Simulation summary

* a-InGaZnO₄ (low density, 5.24 g/cc), Zn atom (bonded to 4 O; 3.42 Å from the defect) at an O vacancy (charge +2; the missing O was bonded to 2 Ga and 1 Zn; nearest metals Ga at 2.3 Å, Ga at 2.8 Å, Zn at 3.4 Å and In at 4.0 Å): r2SCAN meta-GGA (remark: not checked against measurements; a learned potential made the glass; without the cell's charged background, about 0.2 eV higher per unit of positive charge; with the core hole its sign may differ) initial-state Zn 1s binding-energy shift (relative to its element's mean in the defect-free film) -0.22 eV, initial-state Zn 1s binding-energy shift (relative to the same atom without the defect) -0.14 eV